{"compound": "PbPtF₆", "space_group": "R-3, No. 148", "method": "HSE12s", "remark": "doubtful: it relaxed to a cell whose proportions differ from the given one's by over 8%", "calculated bandgap energy [eV]": 4.78}
{"compound": "Be₄CdS₄Se", "space_group": "I-4m2, No. 119", "method": "hybrid DFT (HSE06)", "calculated bandgap energy [eV]": 3.75}
{"compound": "La6MoO12", "space_group": "R-3", "method": "hybrid DFT (HSE06)", "calculated bandgap energy [eV]": 3.72}
{"compound": "ordered Cd₀.₆Hg₀.₄S₀.₂Te₀.₈", "space_group": "R3m, No. 160", "method": "hybrid DFT (HSE06)", "calculated bandgap energy [eV]": 0.60}
{"compound": "Zn₃NF₃", "space_group": "Pm-3m, No. 221", "method": "r²SCAN+D3(BJ)", "calculated bandgap energy [eV]": 1.82}
{"compound": "wurtzite BeO", "space_group": "P6₃mc, No. 186", "system": "at p = 2 GPa", "method": "DD-r²SCANH", "calculated bandgap energy [eV]": 11.61, "lab value": "BeO (wurtzite, P63mc) at ambient pressure: band gap 10.59 eV"}
{"compound": "SrAl2Si2O8", "space_group": "P-3", "method": "DD-r²SCANH", "calculated bandgap energy [eV]": 9.06}
{"compound": "WRh", "space_group": "P4/mmm", "method": "PBEsol+SOC", "calculated bandgap energy [eV]": 0.00, "lab value": "WRh (phase not stated): band gap 0 eV (a metal, no gap)"}